Computed values

crystal; case; theory; quadrupole coupling eQVzz/h of ¹¹B [MHz]; net spin on the atom (in its Voronoi cell) [electrons]
h-BN; (Si_B + v_B) complex, at the measured lattice, charge -3, spin 1/2, about C1 symmetry, nucleus: B with 4 N at 1.54 to 1.57 Å, 2.94 Å from the atom with the most spin; r2SCAN on HSE06 geometries; 0.31; 0.025